Calculated properties

Task: estimate the DFT-LDA result for La₂CN₂O₂ [P-3m1, no. 164] (remark: doubtful: it includes the strain energy of another functional's geometry).
Answer: formation energy -2.35 eV/atom

Task: estimate the DFT (PBEsol) result for NiIrBa₂O₆ [Fm-3m, no. 225] (+3% biaxial (001) strain at constant perpendicular cell length) (remark: doubtful: two programs disagree under PBEsol).
Answer: density of states within about 0.2 eV of the Fermi level 0.376 states/eV per atom, energy relative to the unstrained cell 20.96 meV/atom and mean in-plane stress, positive in tension 7.925 GPa

Task: estimate the DFT (PBEsol) result for Ba2InSn3 [Cm].
Answer: volume 32.0 Å³/atom

Q: What does DFT-LDA give for C₃IN [P2₁/m, no. 11]?
A: The lowest optical phonon at the zone centre (negative if imaginary) is 29.56 cm⁻¹.

Q: What does PET-OMAD-S (machine-learned potential) give for SnMgO₃ [Cmcm, no. 63]?
A: The volume is 10.9 Å³/atom.

Q: What does DD-RSH-CAM give for In₂ScYN₄ [R-3m, no. 166]?
A: The computed smallest direct gap is 2.941 eV.

Task: estimate the DFT (PBEsol) result for InGa4P2As3 [R3m].
Answer: lowest optical phonon at the zone centre (negative if imaginary) 41.03 cm⁻¹

Q: What does TM give for InBSb2 [P-4m2]?
A: The density of states within about 0.2 eV of the Fermi level is 0.134 states/eV per atom.

Q: What does MACE-MPA-0 (machine-learned potential) give for AgPtZr₆ [Pm-3, no. 200]?
A: The bulk modulus is 121 GPa.

Q: What does HSE06 hybrid DFT give for 4H-Ag [P63/mmc] (+2.4% uniaxial strain along [11-20], other dimensions held)?
A: The density of states within about 0.2 eV of the Fermi level is 0.242 states/eV per atom, the mean Fermi velocity is 14.77 10⁵ m/s, the energy relative to the unstrained cell is 3.702 meV/atom and the uniaxial stress, positive in tension is 2.735 GPa.

Q: What does PET-OMAD-S (machine-learned potential) give for Sc₃Cu₃SiSe₈ [P-4, no. 81]?
A: The lowest optical phonon at the zone centre (negative if imaginary) is 39.42 cm⁻¹.

Q: What does r2SCAN+rVV10 give for PdSe2 [P21/c] (+2% biaxial strain in the (001) plane)?
A: The lowest optical phonon at the zone centre (negative if imaginary) is 73.59 cm⁻¹.